Calculated properties

compound	symmetry	system	theory	total energy with respect to the R3m configuration with 38% unlike-atom pairs [meV/atom]
GaAlN2	R3m	R3m order with 50% unlike pairs	SevenNet-0 (machine-learned potential)	0.157